compound	symmetry	system	method	remark	result
fluorite-type AuIn₂	-	beryllium-for-indium substitution (BeIn), 1 in 16	hybrid DFT (HSE06)	doubtful	density of states within about 0.4 eV of the Fermi level 0.258 states/eV per atom
La₃IrIn₃Sn₂	P6̄2m	yttrium-for-lanthanum substitution (YLa), 16.7% Y	DFT (r2SCAN)	-	density of states within about 0.4 eV of the Fermi level 0.364 states/eV per atom
Hf₃Pb	P6₃/mmc	-	hybrid DFT (HSE06)	-	density of states within about 0.4 eV of the Fermi level 0.652 states/eV per atom
A15 V3Ge	Pm-3n	-	DFT-PBEsol	-	density of states within about 0.4 eV of the Fermi level 1.275 states/eV per atom
Ca2Ta25C27	R-3m	far pair	DFT (r2SCAN)	-	density of states within about 0.4 eV of the Fermi level 0.280 states/eV per atom
Pt₄BiSb₃As₄	R3	-	hybrid DFT (HSE06)	-	density of states within about 0.4 eV of the Fermi level 0.081 states/eV per atom
NbMo₃Se₈	P6̄m2	arsenic-for-selenium substitution (AsSe) (site 2 of 4), 1 in 24	GFN1-xTB (tight binding)	doubtful: it relaxed to a cell whose proportions differ from the given one's by over 8%	density of states within about 0.4 eV of the Fermi level 0.500 states/eV per atom
Pb₂ZrNbO₆	R3m	silver-for-lead substitution (AgPb) (site 1 of 2), 1 in 8	optB88-vdW	-	density of states within about 0.4 eV of the Fermi level 0.287 states/eV per atom
Pt₅GaAs	P4/mmm	neutral vacancy on the arsenic sublattice (VAs), 28-atom cell	DFT (r2SCAN)	-	density of states within about 0.4 eV of the Fermi level 0.539 states/eV per atom
LiBa₂RuO₆	Fm3̄m	calcium-for-barium substitution (CaBa), 1 in 8	hybrid DFT (HSE06)	-	density of states within about 0.4 eV of the Fermi level 0.047 states/eV per atom; spin polarisation near the Fermi level 89.32 %; net spin moment of the cell 4 μB; largest spin moment on one atom 0.585 μB
CoAgCu₆	P4/mmm	-	BEEF-vdW	-	density of states within about 0.4 eV of the Fermi level 0.627 states/eV per atom; spin polarisation near the Fermi level -52.88 %; largest spin moment on one atom 1.322 μB
TaPt₆Ga	P4/mmm	-	hybrid DFT (HSE06)	-	density of states within about 0.4 eV of the Fermi level 0.178 states/eV per atom